AuCu4InSn2 [Pmm2, #25] by LDA (remark: doubtful: the cell and its end members may not have kept one structure) => energy of mixing from AuCu4Sn3 and AuCu4In3 in the Pmm2 structure 4.417 meV/atom